| Formula | System | Functional | Remark | Result |
|---|---|---|---|---|
| reaction MoCp(CO)2(NO)* → MoCp(CO)(NO)* + CO* on Mo(110) precovered with 4.6 NH per nm² | in-plane cell area 1.75 nm² | harmonic transition-state theory on r2SCAN+rVV10//rev-vdW-DF2 | the same calculation in rev-vdW-DF2 missed its lab check on clean surfaces' barriers; may be too fast, as any rise to the separated fragments isn't counted | decadic logarithm of the reactive sticking coefficient at 300 °C in the absence of blocking by the layer 0.0 |
| the reaction Rh(acac)(cod)* → Rh(cyclo[CH2CH2CHCHCH2CHCHCH])(acac)* + H* on Rh(111) precovered with 23.5 B per nm² | 1.57 nm² cell, acac: acetylacetonate, cod: 1,5-cyclooctadiene | harmonic transition-state theory on optB88-vdW//rev-vdW-DF2 | the same calculation in rev-vdW-DF2 missed its lab check on clean surfaces' barriers; the layer has a lower arrangement that the search missed; the surface itself rearranges; the search may have missed a lower arrangement of the layer; may be too fast, as any rise to the separated fragments isn't counted | log10 of the reaction probability per gas-surface collision at 300 °C 0.0 |
| Mo(PF₃)₆* splitting into Mo(PF₃)₅* and PF₃* on the (112) facet of tetragonal MoSi₂, Si-terminated, with 2.4 H per nm² preadsorbed | in-plane cell area 1.65 nm² | harmonic transition-state theory on RPBE//rev-vdW-DF2 | may be too fast, as any rise to the separated fragments isn't counted | decadic logarithm of the reactive sticking coefficient at 300 °C in the absence of blocking by the layer -21.3 |
| reaction Ti(N(CH3)2)3(Cp)* → Ti(N(CH3)2)2(Cp)* + N(CH3)2* on Si-terminated C54-TiSi2(111) precovered with 2.8 (Cp) per nm² | in-plane cell area 1.82 nm² | harmonic transition-state theory on RPBE//rev-vdW-DF2 | may be too fast, as any rise to the separated fragments isn't counted | decadic logarithm of the reactive sticking coefficient at 300 °C in the absence of blocking by the layer -30.7 |
| reaction Ru(cymene)(chd)* → Ru(chd)* + cymene* on Ru(10-15) precovered with 5.9 NH per nm² | 1.69 nm² cell, chd: 1,3-cyclohexadiene, cymene: p-cymene | harmonic transition-state theory on rev-vdW-DF2 | this method missed its lab check on clean surfaces' barriers; the barrier may be far too high, as the path may not begin at the reactant's lowest pose; the layer rearranges into a higher form than its reference, and a lower one may exist; the search may have missed a lower arrangement of the layer; may be too fast, as any rise to the separated fragments isn't counted | decadic logarithm of the reactive sticking coefficient at 300 °C in the absence of blocking by the layer 0.0 |
| the reaction SiCl3OH* → SiCl3* + OH* on Si-terminated Mo3Si(110) precovered with 11.8 O per nm² | 1.35 nm² cell | harmonic transition-state theory on rev-vdW-DF2 | this method missed its lab check on clean surfaces' barriers; the layer has a lower arrangement that the search missed; the surface itself rearranges; only an estimate, as no saddle converged | decadic logarithm of the reactive sticking coefficient at 300 °C in the absence of blocking by the layer -14.2 |
| Si₃H₈* splitting into SiH₃SiH₂* and SiH₃* on the (112) facet of tetragonal WSi₂, Si-terminated, with 6.4 Br per nm² preadsorbed | in-plane cell area 1.24 nm² | harmonic transition-state theory on rev-vdW-DF2 | this method missed its lab check on clean surfaces' barriers; the layer has a lower arrangement that the search missed; the surface itself rearranges; the layer rearranges into a higher form than its reference, and a lower one may exist; DFT didn't follow the whole path | decadic logarithm of the reactive sticking coefficient at 300 °C in the absence of blocking by the layer -17.1 |
| the reaction AlH(CH3)2* → Al(CH3)2* + H* on Al-terminated RuAl(100) precovered with 22.3 Ru per nm² | 1.07 nm² cell | harmonic transition-state theory on RPBE//rev-vdW-DF2 | the layer has a lower arrangement that the search missed; the program warned about an electronic state; the layer is metastable | log10 of the reaction probability per gas-surface collision at 300 °C 0.0 |
| reaction Al(N(CH3)2)3* → Al(N(CH3)2)2* + N(CH3)2* on Al/Sc-terminated Al3Sc(111) precovered with 2.0 acac per nm² | 2.03 nm² cell, acac: acetylacetonate | harmonic transition-state theory on r2SCAN+rVV10//rev-vdW-DF2 | the same calculation in rev-vdW-DF2 missed its lab check on clean surfaces' barriers; may be too fast, as any rise to the separated fragments isn't counted | decadic logarithm of the reactive sticking coefficient at 300 °C in the absence of blocking by the layer -0.1 |
| reaction Ir(cod)(Cp)* → Ir(Cp)* + cod* on Ir(111) precovered with 7.4 O per nm² | 1.61 nm² cell, cod: 1,5-cyclooctadiene | harmonic transition-state theory on optB88-vdW//rev-vdW-DF2 | the same calculation in rev-vdW-DF2 missed its lab check on clean surfaces' barriers; any barrier to entering the layer is left out; DFT didn't follow the whole path; may be too fast, as any rise to the separated fragments isn't counted | decadic logarithm of the reactive sticking coefficient at 300 °C in the absence of blocking by the layer -1.3 |
| reaction AlH(CH3)2* → Al(CH3)2* + H* on Al-terminated γ-TiAl(110) precovered with 17.5 F per nm² | in-plane cell area 1.37 nm² | harmonic transition-state theory on rev-vdW-DF2 | this method missed its lab check on clean surfaces' barriers; the layer has a lower arrangement that the search missed; the barrier may be too high, as the path starts above the reactants' lowest state; the surface itself rearranges; the layer rearranges into a higher form than its reference, and a lower one may exist; the search may have missed a lower arrangement of the layer; may include a further rebuilding of the surface; any barrier to entering the layer is left out | decadic logarithm of the reactive sticking coefficient at 300 °C in the absence of blocking by the layer -4.6 |
| the reaction Ni(CH2CHCH2)(Cp)* → Ni(cyclo[CCHCHCHCH])(CH2CHCH2)* + H* on Ni/Si-terminated NiSi(111) precovered with 3.5 CH3 per nm² | 1.16 nm² cell | harmonic transition-state theory on optB88-vdW//rev-vdW-DF2 | the same calculation in rev-vdW-DF2 missed its lab check on clean surfaces' barriers; the barrier may be far too high, as the path may not begin at the reactant's lowest pose; the layer rearranges into a higher form than its reference, and a lower one may exist; may be too fast, as any rise to the separated fragments isn't counted | decadic logarithm of the reactive sticking coefficient at 300 °C in the absence of blocking by the layer -4.5 |
| dissociation of adsorbed SiH₃Cl into SiH₂Cl* and H* on Si-terminated TaSi₂(10-12) bearing 7.9 CH₃ per nm² | in-plane cell area 1.53 nm² | harmonic transition-state theory on r2SCAN+rVV10//rev-vdW-DF2 | the same calculation in rev-vdW-DF2 missed its lab check on clean surfaces' barriers; the layer has a lower arrangement that the search missed; the surface itself rearranges; any barrier to entering the layer is left out | decadic logarithm of the reactive sticking coefficient at 300 °C in the absence of blocking by the layer -0.8 |
| the reaction NbI5* → NbI4* + I* on Si-terminated NbSi2(10-12) precovered with 5.2 I per nm² | 1.53 nm² cell | harmonic transition-state theory on rev-vdW-DF2 | this method missed its lab check on clean surfaces' barriers; any barrier to entering the layer is left out; only an estimate, as no saddle converged; may be too fast, as any rise to the separated fragments isn't counted | decadic logarithm of the reactive sticking coefficient at 300 °C in the absence of blocking by the layer 0.0 |
| reaction CoCp2* → Co(cyclo[CCHCHCHCH])(Cp)* + H* on Co/Si-terminated CoSi(100) precovered with 6.4 Cl per nm² | in-plane cell area 1.56 nm² | harmonic transition-state theory on rev-vdW-DF2 | this method missed its lab check on clean surfaces' barriers; any barrier to entering the layer is left out; may be too fast, as any rise to the separated fragments isn't counted | decadic logarithm of the reactive sticking coefficient at 300 °C in the absence of blocking by the layer 0.0 |
| reaction Al(CH3)2(Cp)* → Al(CH3)(Cp)* + CH3* on Al-terminated NiAl(100) | - | harmonic transition-state theory on r2SCAN+rVV10//rev-vdW-DF2 | the same calculation in rev-vdW-DF2 missed its lab check on barriers | log10 of the reaction probability per gas-surface collision at 300 °C 0.0 |
| reaction Ni(CH2CHCH2)(Cp)* → Ni(Cp)* + CH2CHCH2* on Si-terminated NiSi2(111) precovered with 5.2 I per nm² | in-plane cell area 1.15 nm² | harmonic transition-state theory on optB88-vdW//rev-vdW-DF2 | the same calculation in rev-vdW-DF2 missed its lab check on clean surfaces' barriers; any barrier to entering the layer is left out; may be too fast, as any rise to the separated fragments isn't counted | decadic logarithm of the reactive sticking coefficient at 300 °C in the absence of blocking by the layer -0.6 |
| dissociation of adsorbed Si₃H₈ into SiH₃SiHSiH₃* and H* on Si-terminated CoSi₂(111) bearing 3.6 CO per nm² | in-plane cell area 1.12 nm² | harmonic transition-state theory on rev-vdW-DF2 | this method missed its lab check on clean surfaces' barriers; any barrier to entering the layer is left out | decadic logarithm of the reactive sticking coefficient at 300 °C in the absence of blocking by the layer -4.6 |
| reaction Ru(CO)₄* → Ru(CO)₃* + CO* on the Ru/Si termination of CsCl-type RuSi(110) precovered by Si at 14.4 per nm² | in-plane cell area 0.97 nm² | harmonic transition-state theory on rev-vdW-DF2 | this method missed its lab check on clean surfaces' barriers; may be too fast, as any rise to the separated fragments isn't counted | log10 of the reaction probability per gas-surface collision at 300 °C 0.0 |
| the reaction PtCl2(CO)2* → PtCl(CO)2* + Cl* on Si-terminated PtSi(011) (axes b < a < c) precovered with 17.7 Pt per nm² | 1.58 nm² cell | harmonic transition-state theory on optB88-vdW//rev-vdW-DF2 | the same calculation in rev-vdW-DF2 missed its lab check on clean surfaces' barriers; the surface itself rearranges; may be too fast, as any rise to the separated fragments isn't counted | log10 of the reaction probability per gas-surface collision at 300 °C 0.0 |
| cleavage of Si₂Cl₆* into SiCl₂SiCl₃* + Cl* on a δ-Ni₂Si(100) slab (cell axes b < a < c) terminated by Ni and pre-covered by 13.4 Si per nm² | in-plane cell area 1.05 nm² | harmonic transition-state theory on RPBE//rev-vdW-DF2 | the saddle is mainly another motion than the bond's breaking; may be too fast, as any rise to the separated fragments isn't counted | log10 of the reaction probability per gas-surface collision at 300 °C -16.6 |